1. TaRu2Si (P4/mmm): PBEsol product of resistivity and electron mean free path, averaged over directions 8.513 10⁻¹⁶ Ω m², bulk resistivity × MFP, basal plane 6.894 10⁻¹⁶ Ω m², ρλ product along [001] 16.05 10⁻¹⁶ Ω m², Poisson's ratio from the Hill-averaged bulk and shear moduli 0.323, polycrystalline longitudinal sound velocity 5.891 km s⁻¹, transverse wave speed c<sub>T</sub> in a polycrystalline solid 3.012 km s⁻¹
2. Cu<sub>2</sub>NbTi<sub>3</sub> (P4/mmm, No. 123), at the lattice parameters of Ti<sub>3</sub>NbPd<sub>2</sub>: PBEsol product of resistivity and electron mean free path, averaged over directions 8.303 10⁻¹⁶ Ω m², bulk resistivity × MFP, basal plane 7.129 10⁻¹⁶ Ω m², ρλ product along [001] 12.38 10⁻¹⁶ Ω m²
3. Ag<sub>2</sub>AuHf (I4/mmm, No. 139): PBEsol product of resistivity and electron mean free path, averaged over directions 13.07 10⁻¹⁶ Ω m², bulk resistivity × MFP, basal plane 10.84 10⁻¹⁶ Ω m², ρλ product along [001] 22.21 10⁻¹⁶ Ω m², Poisson's ratio from the Hill-averaged bulk and shear moduli 0.363, polycrystalline longitudinal sound velocity 3.856 km s⁻¹, transverse wave speed c<sub>T</sub> in a polycrystalline solid 1.786 km s⁻¹
4. NbPdSi (I4mm): PBEsol product of resistivity and electron mean free path, averaged over directions 13.13 10⁻¹⁶ Ω m², bulk resistivity × MFP, basal plane 10.40 10⁻¹⁶ Ω m², ρλ product along [001] 27.67 10⁻¹⁶ Ω m², Poisson's ratio from the Hill-averaged bulk and shear moduli 0.364, polycrystalline longitudinal sound velocity 5.738 km s⁻¹, transverse wave speed c<sub>T</sub> in a polycrystalline solid 2.650 km s⁻¹
5. Al<sub>2</sub>RhZr (P4/mmm, No. 123): PBEsol product of resistivity and electron mean free path, averaged over directions 11.76 10⁻¹⁶ Ω m², bulk resistivity × MFP, basal plane 9.649 10⁻¹⁶ Ω m², ρλ product along [001] 20.86 10⁻¹⁶ Ω m², Poisson's ratio from the Hill-averaged bulk and shear moduli 0.310, polycrystalline longitudinal sound velocity 6.010 km s⁻¹, transverse wave speed c<sub>T</sub> in a polycrystalline solid 3.155 km s⁻¹
6. TiSn (P6/mmm): PBEsol product of resistivity and electron mean free path, averaged over directions 14.25 10⁻¹⁶ Ω m², bulk resistivity × MFP, basal plane 11.99 10⁻¹⁶ Ω m², ρλ product along [001] 22.87 10⁻¹⁶ Ω m²
7. Al<sub>2</sub>RhNi (P3m1, No. 156): PBEsol product of resistivity and electron mean free path, averaged over directions 9.617 10⁻¹⁶ Ω m², bulk resistivity × MFP, basal plane 7.656 10⁻¹⁶ Ω m², ρλ product along [001] 19.72 10⁻¹⁶ Ω m², Poisson's ratio from the Hill-averaged bulk and shear moduli 0.315, polycrystalline longitudinal sound velocity 5.957 km s⁻¹, transverse wave speed c<sub>T</sub> in a polycrystalline solid 3.098 km s⁻¹
8. RuMoTaHf (P4mm, No. 99): PBEsol product of resistivity and electron mean free path, averaged over directions 8.493 10⁻¹⁶ Ω m², bulk resistivity × MFP, basal plane 7.590 10⁻¹⁶ Ω m², ρλ product along [001] 11.15 10⁻¹⁶ Ω m², Poisson's ratio from the Hill-averaged bulk and shear moduli 0.325, polycrystalline longitudinal sound velocity 4.932 km s⁻¹, transverse wave speed c<sub>T</sub> in a polycrystalline solid 2.510 km s⁻¹
9. Rh<sub>2</sub>BaSi (R-3m, No. 166): PBEsol product of resistivity and electron mean free path, averaged over directions 17.88 10⁻¹⁶ Ω m², bulk resistivity × MFP, basal plane 16.73 10⁻¹⁶ Ω m², ρλ product along [001] 20.76 10⁻¹⁶ Ω m², Poisson's ratio from the Hill-averaged bulk and shear moduli 0.345, polycrystalline longitudinal sound velocity 3.740 km s⁻¹, transverse wave speed c<sub>T</sub> in a polycrystalline solid 1.818 km s⁻¹
10. BaCa (Cmmm): r2SCAN+D3(BJ) (remark: doubtful) product of resistivity and electron mean free path, averaged over directions 25.76 10⁻¹⁶ Ω m²
11. NiPdBaSi (R3m, No. 160): PBEsol product of resistivity and electron mean free path, averaged over directions 10.95 10⁻¹⁶ Ω m², bulk resistivity × MFP, basal plane 7.874 10⁻¹⁶ Ω m², ρλ product along [001] 49.96 10⁻¹⁶ Ω m², Poisson's ratio from the Hill-averaged bulk and shear moduli 0.349, polycrystalline longitudinal sound velocity 3.958 km s⁻¹, transverse wave speed c<sub>T</sub> in a polycrystalline solid 1.904 km s⁻¹
12. TiRh2Li (P4/mmm): PBEsol product of resistivity and electron mean free path, averaged over directions 10.48 10⁻¹⁶ Ω m², bulk resistivity × MFP, basal plane 11.29 10⁻¹⁶ Ω m², Poisson's ratio from the Hill-averaged bulk and shear moduli 0.305, polycrystalline longitudinal sound velocity 5.482 km s⁻¹, transverse wave speed c<sub>T</sub> in a polycrystalline solid 2.902 km s⁻¹, Debye temperature from elastic constants 409.4 K